r2SCAN-L predicts that S substituting for Te in monoclinic CuAlSeTe (space group Cc, #9) (on 1 of 10 sublattice sites) (remark: doubtful: it includes the strain energy of another functional's geometry) has a ΔE$_{sub}$ of -0.86 eV.